Calculated properties

PBEsol predicts that the (110) surface plane of zinc telluride (ZnTe) (10.7 Å thin film) has an E_vac − E_CBM of 3.4 eV. In experiments on ZnTe (cubic, F-43m), the electron affinity is 3.53 eV (298 K).
PBE gives B substituting for C in NbMo2CN2 in P3m1 (1 in 4) an a of 2.928 Å, a c-axis lattice parameter of 8.576 Å, an average of the 6 shortest interatomic distances from the doping site of 2.236 Å and a relative change in volume per atom of 0.657 %.